Computed values

We ran rev-vdW-DF2 on a neutral aluminum monovacancy (VAl) (site 2 of 3) in TiRh4Al3 [P4/mmm, no. 123] (32-atom supercell) and found that its N(E) within ~0.4 eV of E_F is 0.378 states/eV per atom.
We ran GGA-PBEsol on the (110) face of CoNiCuAl3 [P4mm, no. 99] (d_slab = 8.1 Å) and found that its nearest-neighbor distance averaged over all atoms is 2.430 Å, its extent of the slab's atomic coordinates along the surface normal is 6.280 Å and its smallest interatomic separation is 2.348 Å.
When In substituting for Cd in CuCd2GaTe4 [I-42m] (1 in 8) is calculated with r²SCAN, the energy of substitution is 0.95 eV.
When the (100) face of ScRhSi3 [Cmmm, no. 65] (d_slab = 5.9 Å) is calculated with r²SCAN, the surface energy is 1.60 J m⁻².